{"formula": "Cl substituting for Ni at the Σ5 (310)[001] symmetric tilt grain boundary in CsCl-type NiAl", "case": "substituting on the most compressed Ni site, one solute atom per 0.78 nm²", "xc": "r²SCAN", "remark": "not checked against measurements; the solute relaxes over 1 Å off that site", "bulk-to-segregation-site energy difference for the solute, substitutional in bulk NiAl as reference (negative = exothermic segregation) [eV]": -0.96}